First-principles data

Br1 K1 O3 (space group R3m), Vac<sub>O</sub><sup>0</sup>, 45-atom cell, from the pure elements by MACE-MPA-0 (machine-learned potential) => formation energy 1.00 eV
Al2 Cu1 N4 Si1 (space group P-6m2), Al<sub>Cu</sub><sup>0</sup>, 32-atom cell, from the pure elements by RPBE (remark: doubtful: it includes the strain energy of another functional's geometry) => formation energy -4.16 eV
O3 Si1 Zn1 (space group C2/m), Vac<sub>Si</sub><sup>0</sup>, 30-atom cell, from the pure elements by DFT-PBEsol => formation energy 12.21 eV
ordered PtS<sub>0.75</sub>Se<sub>0.75</sub>Te<sub>0.5</sub> (space group Pm), Vac<sub>Se</sub><sup>0</sup> (site 2 of 3), 24-atom cell, from the pure elements by SevenNet-l3i5 (machine-learned potential) (remark: doubtful: it includes the strain energy of another functional's geometry) => formation energy 0.99 eV
Se (space group P3<sub>1</sub>21), H<sub>i</sub><sup>0</sup>, 27-atom cell, from the pure elements by PBE+D3(BJ) => formation energy 0.75 eV
ordered Hf<sub>0.5</sub>Zr<sub>0.5</sub>C (space group P4/mmm), Vac<sub>Zr</sub><sup>0</sup>, 32-atom cell, from the pure elements by revPBE (remark: doubtful: it includes the strain energy of another functional's geometry) => formation energy 8.78 eV
NbRu2Ir (space group P4/mmm), neutral Ir vacancy, 32-atom cell, from the pure elements by PET-OMAD-S (machine-learned potential) => formation energy 3.09 eV
Cd1 Te1, Vac<sub>Cd</sub><sup>0</sup>, 32-atom cell, Cd-rich by PET-OMat-S (machine-learned potential) => formation energy 2.31 eV
ordered In<sub>0.5</sub>Al<sub>0.5</sub>As<sub>0.5</sub>Sb<sub>0.5</sub> (space group R3m), Sb<sub>Al</sub><sup>0</sup>, 28-atom cell, from the pure elements by PET-MAD-S 1.6 (machine-learned potential) => formation energy 0.54 eV
ordered ZnTe<sub>0.25</sub>Se<sub>0.75</sub> (space group P-43m), Te<sub>Se</sub><sup>0</sup>, 32-atom cell, from the pure elements by DFT-PBE => formation energy 0.55 eV
Al1 La1 O3 (space group I4/mcm), Al<sub>La</sub><sup>0</sup>, 40-atom cell, from the pure elements by DFT-PBE => formation energy 5.42 eV
CaF2 (space group Pnma), neutral O interstitial, 24-atom cell, Ca-rich by DFT-PBE (remark: doubtful: it includes the strain energy of another functional's geometry) => formation energy 3.42 eV
ordered Ga<sub>0.5</sub>Al<sub>1.5</sub>BN<sub>3</sub> (space group Cm), Vac<sub>B</sub><sup>0</sup> (site 2 of 2), 36-atom cell, from the pure elements by DFT-PBEsol => formation energy 7.03 eV
M'-YTaO<sub>4</sub> (space group P2/c), Y<sub>Ta</sub><sup>0</sup>, 24-atom cell, from the pure elements by RPBE (remark: doubtful: it includes the strain energy of another functional's geometry) => formation energy 4.29 eV
ordered Hf<sub>0.6</sub>Ti<sub>0.4</sub>N (space group R-3m), Vac<sub>N</sub><sup>0</sup> (site 1 of 3), 40-atom cell, from the pure elements by DFT-PBE (remark: doubtful) => formation energy 2.77 eV
A-type Y<sub>2</sub>O<sub>3</sub> (space group P-3m1), Vac<sub>O</sub><sup>0</sup> (4-fold site), under +1% of biaxial strain in the (0001) plane, 30-atom cell, O-rich by DFT-PBE => formation energy 6.44 eV
ordered Ge<sub>0.375</sub>Si<sub>0.625</sub> (space group R3m), Vac<sub>Ge</sub><sup>0</sup> (site 1 of 3), 32-atom cell, Ge-rich by DFT-PBEsol (remark: doubtful) => formation energy 2.48 eV
antifluorite Li<sub>2</sub>O, Vac<sub>Li</sub><sup>0</sup>, 48-atom cell, Li-rich by SevenNet-l3i5+D3(BJ) (machine-learned potential) => formation energy 3.39 eV
cubic WO<sub>3</sub>, Vac<sub>W</sub><sup>0</sup>, 32-atom cell, O-rich by DFT-PBE (remark: doubtful: it includes the strain energy of another functional's geometry) => formation energy 9.24 eV
C2 Si1 Ta1 (space group P3m1), Vac<sub>C</sub><sup>0</sup> (site 6 of 6), 36-atom cell, from the pure elements by PET-OMat-S (machine-learned potential) => formation energy 1.00 eV
ordered Zr<sub>0.25</sub>Ti<sub>0.75</sub>Si<sub>2</sub> (space group Cm), Vac<sub>Si</sub><sup>0</sup> (site 4 of 6), 24-atom cell, from the pure elements by WC (remark: doubtful: it includes the strain energy of another functional's geometry) => formation energy 1.68 eV
Cd1 In1 O4 Y1 (space group R3m), O<sub>i</sub><sup>0</sup>, 28-atom cell, from the pure elements by MACE-MPA-0 (machine-learned potential) => formation energy 0.79 eV
GaAlSb2 (space group Cm), neutral Ga vacancy, under -1% of biaxial strain in the (11-20) plane, 32-atom cell, from the pure elements by DFT (LDA) (remark: doubtful: it includes the strain energy of another functional's geometry) => formation energy 2.33 eV
Be5CdO6 (space group Cm), neutral Be vacancy (site 1 of 5), 36-atom cell, from the pure elements by DFT-PBEsol (remark: doubtful: it includes the strain energy of another functional's geometry) => formation energy 8.27 eV
Te1 Zn1 (space group P6<sub>3</sub>mc), Vac<sub>Te</sub><sup>0</sup> (site 1 of 3), 36-atom cell, Te-rich by DFT-PBEsol => formation energy 3.05 eV
C1 Nb1 Ta1 (space group P3m1), Vac<sub>Nb</sub><sup>0</sup>, 27-atom cell, from the pure elements by WC (remark: doubtful: it includes the strain energy of another functional's geometry) => formation energy 5.24 eV
ordered W<sub>0.75</sub>Mo<sub>0.25</sub>Te<sub>2</sub> (space group P-6m2), Vac<sub>Te</sub><sup>0</sup> (site 3 of 4), 36-atom cell, from the pure elements by PET-OMat-S (machine-learned potential) (remark: doubtful: it includes the strain energy of another functional's geometry) => formation energy 2.68 eV
ordered Ge<sub>0.5</sub>Si<sub>2.5</sub>N<sub>4</sub> (space group I-4), Vac<sub>Si</sub><sup>0</sup> (site 2 of 2), 28-atom cell, from the pure elements by PBE+D3 (remark: doubtful: it includes the strain energy of another functional's geometry) => formation energy 9.88 eV
Al2 As3 Ga1 (space group P3m1), Vac<sub>Al</sub><sup>0</sup> (site 2 of 2), 24-atom cell, from the pure elements by MACE-MPA-0 (machine-learned potential) => formation energy 3.36 eV
Ba2 I2 O1 (space group Ibam), Vac<sub>I</sub><sup>0</sup>, 30-atom cell, from the pure elements by r2SCAN+D4 (remark: doubtful: it includes the strain energy of another functional's geometry) => formation energy 4.06 eV
Ge1 Mo1 Si5 W2 (space group Cm), Vac<sub>Si</sub><sup>0</sup> (next to 1 Ge, 1 Mo, 4 Si and 4 W), 27-atom cell, from the pure elements by DFT-PBEsol => formation energy 2.92 eV
SnGe2Si3N8 (space group C2), neutral N vacancy (site 1 of 4), 28-atom cell, from the pure elements by MACE-MPA-0 (machine-learned potential) => formation energy 3.00 eV